crystal	symmetry	theory	real permittivity ε′ at 633 nm	imaginary part of the dielectric constant at a wavelength of 633 nm
B1 La1 Pt2	P6222, #180	DFT (r2SCAN)	0.06	15